r2SCAN+rVV10 gives V_O^{0} (next to 2 Ir and 1 W) in IrWO5 (space group Amm2, orthorhombic) (supercell of 28 atoms) a density of states within about 0.4 eV of the Fermi energy of 0.298 states/eV per atom.
PBE predicts that V_Ge^{0} in GeSiN2O (space group Cm, monoclinic) (-1.5% biaxial strain in the (001) plane of the ordered structure, 35-atom supercell) has a computed width of the largest electronic gap close to EF of 2.485 eV.
rev-vdW-DF2 gives Pb2TeSe (space group P4/mmm) a volume of 32.1 Å^3/atom.
rigid-ion Morse (force field) gives a (100)-oriented surface of monoclinic ZrO2 (space group P2_1/c, monoclinic) (thickness t = 15.2 Å) a surface energy γ of 2.68 J m-2. In the lab, ZrO2 (monoclinic, P21/c) shows a mean surface energy of 3.4 J/m² (surface enthalpy, anhydrous surface, averaged over facets, calorimetry on nanoparticles).
PBEsol gives a neutral Te vacancy (site 3 of 4) in a sheet of BiSbSeTe2 (20-atom cell) a computed width of the largest electronic gap close to EF of 0.338 eV and a computed highest occupied to lowest unoccupied eigenvalue gap of 0.338 eV.
rVV10 predicts that V_W^{0} (site 1 of 2) in ordered W0.75Mo0.25S2 (space group P-6m2, hexagonal) (36-site supercell, all Δμ = 0 relative to the elemental phases) has a formation enthalpy of 5.16 eV.
SCAN gives Al6P2As3Sb (space group Cm, monoclinic) a computed energy gap of 1.43 eV.
PBEsol predicts that Mg_Au in AuBeSb (space group Cmc2_1, orthorhombic) (1 out of 8) has a lattice parameter a of 4.337 Å, a b-axis lattice constant of 7.495 Å, a unit-cell parameter c of 7.175 Å, a mean dopant-site bond length (CN = 6) of 2.803 Å and a volumetric strain based on volume per atom of -0.852 %.
r2SCAN predicts that V_Si^{0} (site 2 of 4) in ordered Hf0.5Ti0.5Si2 (space group Amm2, orthorhombic) (30-site supercell, all Δμ = 0 relative to the elemental phases) (remark: doubtful: it includes the strain energy of another functional's geometry) has a formation enthalpy of 0.53 eV.
PET-OMAD-S+D3(BJ) (machine-learned potential) predicts that ordered SnS1.25Se0.75 (space group Pm, monoclinic) (remark: without LO-TO splitting) has a highest phonon wavenumber at q = 0 (without LO–TO splitting) of 314 cm^-1.
MACE-MPA-0 (machine-learned potential) gives the (11-20) surface of La2YLuO6 (space group P3m1) (3.8 Å film) a surface energy γ of 0.98 J m-2.
optB88-vdW predicts that ordered PdTe0.5Se1.5 (space group P2_1, monoclinic) has a computed energy gap of 0.00 eV.
LDA gives Nb2VSn (space group Ama2) a density of states within about 0.2 eV of the Fermi energy of 1.422 states/eV per atom.
PBE+D3 predicts that a (11-20)-oriented surface of wurtzite AlN (space group P6_3mc, hexagonal) (thickness t = 4.7 Å) has a conduction band minimum below the vacuum level of 3.26 eV. When AlN (P63mc) is measured, the electron affinity is 1.9 eV.
PBEsol predicts that HfTiSi2 (space group R-3m) has a density of states within about 0.4 eV of the Fermi energy of 0.271 states/eV per atom.
PBE+D3(BJ) gives P_S in InAlS3 (space group R3c, rhombohedral) (1 out of 18) (remark: doubtful: the moment doesn't fit the electron count, so bands are partly filled on this k-mesh) a computed width of the largest electronic gap close to EF of 0.471 eV and a computed highest occupied to lowest unoccupied eigenvalue gap of 0.000 eV.